Calculated properties

AlBInN₃ (#156); r²SCAN (remark: doubtful); directional harmonic mean hole mass ⟨1/m_h*⟩⁻¹: 0.592 m_0
AlLu₂O₆Sc (#87); revPBE (remark: doubtful); directional harmonic mean hole mass ⟨1/m_h*⟩⁻¹: 1.095 m_0